Simulation summary

PBEsol+DMFT predicts that hexagonal Ru₃Ir (P6₃/mmc) has a maximum long-time d-shell magnetic moment in the paramagnetic phase of 0.070 Bohr magnetons, a largest instantaneous d-shell magnetic moment of 1.580 Bohr magnetons and a mass enhancement m*/m of 1.147.
PBEsol+DMFT predicts that monoclinic Cr₂CP₂ (C2/m) (in the unit cell of V₂CP₂) has a maximum long-time d-shell magnetic moment in the paramagnetic phase of 0.457 Bohr magnetons, a largest instantaneous d-shell magnetic moment of 1.982 Bohr magnetons and a mass enhancement m*/m of 1.406.
PBEsol+DMFT gives orthorhombic MoTa₂ (Fmmm) a maximum long-time d-shell magnetic moment in the paramagnetic phase of 0.072 Bohr magnetons, a largest instantaneous d-shell magnetic moment of 1.736 Bohr magnetons and a mass enhancement m*/m of 1.026.
PBEsol+DMFT gives CaLa2CrO6 (R-3) a maximum long-time d-shell magnetic moment in the paramagnetic phase of 1.954 Bohr magnetons and a largest instantaneous d-shell magnetic moment of 2.287 Bohr magnetons.
PBEsol+DMFT gives Ti2AuB2 (Cmmm) a maximum long-time d-shell magnetic moment in the paramagnetic phase of 0.054 Bohr magnetons, a largest instantaneous d-shell magnetic moment of 1.589 Bohr magnetons and a mass enhancement m*/m of 1.114.
PBEsol+DMFT predicts that TiSi3C4 (R3m) has a maximum long-time d-shell magnetic moment in the paramagnetic phase of 0.000 Bohr magnetons and a largest instantaneous d-shell magnetic moment of 1.466 Bohr magnetons.
PBEsol+DMFT predicts that tetragonal CuSrO₂ (uniaxially strained by +3.6% along [110], zero transverse strain) has a maximum long-time d-shell magnetic moment in the paramagnetic phase of 0.118 Bohr magnetons, a largest instantaneous d-shell magnetic moment of 0.717 Bohr magnetons and a mass enhancement m*/m of 1.383.
PBEsol+DMFT predicts that LuScTi4Co6 (I4/mmm) (at 5 GPa) has a maximum long-time d-shell magnetic moment in the paramagnetic phase of 0.368 Bohr magnetons, a largest instantaneous d-shell magnetic moment of 1.616 Bohr magnetons and a mass enhancement m*/m of 1.534.
PBEsol+DMFT gives orthorhombic BiCoSe (Pmn2₁) a maximum long-time d-shell magnetic moment in the paramagnetic phase of 0.202 Bohr magnetons, a largest instantaneous d-shell magnetic moment of 1.387 Bohr magnetons and a mass enhancement m*/m of 1.427.
PBEsol+DMFT predicts that MnFe2Si (Fm-3m) (+1.6% biaxial strain in the (110) plane) has a maximum long-time d-shell magnetic moment in the paramagnetic phase of 2.700 Bohr magnetons and a largest instantaneous d-shell magnetic moment of 3.040 Bohr magnetons.
PBEsol+DMFT gives GaVO4 (P2/c) (on the lattice of GaTaO4) a maximum long-time d-shell magnetic moment in the paramagnetic phase of 0.014 Bohr magnetons and a largest instantaneous d-shell magnetic moment of 1.452 Bohr magnetons.
PBEsol+DMFT gives tetragonal AlNiPt₂Co₂ (P4mm) a maximum long-time d-shell magnetic moment in the paramagnetic phase of 1.415 Bohr magnetons, a largest instantaneous d-shell magnetic moment of 1.839 Bohr magnetons and a mass enhancement m*/m of 2.510.
PBEsol+DMFT predicts that Sr3NbSn2O9 (P-3m1) has a maximum long-time d-shell magnetic moment in the paramagnetic phase of 0.864 Bohr magnetons and a largest instantaneous d-shell magnetic moment of 1.480 Bohr magnetons.
PBEsol+DMFT gives cubic AlZnIrTi (F-43m) a maximum long-time d-shell magnetic moment in the paramagnetic phase of 0.000 Bohr magnetons and a largest instantaneous d-shell magnetic moment of 1.616 Bohr magnetons.
PBEsol+DMFT gives hcp nickel (P6₃/mmc) a maximum long-time d-shell magnetic moment in the paramagnetic phase of 0.338 Bohr magnetons, a largest instantaneous d-shell magnetic moment of 1.041 Bohr magnetons and a mass enhancement m*/m of 2.330.
PBEsol+DMFT predicts that thortveitite-type cobalt pyroarsenate (5 GPa) has a maximum long-time d-shell magnetic moment in the paramagnetic phase of 2.901 Bohr magnetons and a largest instantaneous d-shell magnetic moment of 2.921 Bohr magnetons.